Computed values

crystal; space group; case; method; remark; surface energy [J/m2]
Zn2Sc3In5Sn2O18; P3; (0001) surface; r²SCAN; -; 1.47
alpha-As2Ni(100); -; nonmagnetic calculation; r²SCAN; -; 1.06
Ba5O9Sn2(201); C2; -; r²SCAN; may be polar; 0.65
Rb2KHgInTeS3; P21/c; (011) surface; r²SCAN; -; 0.20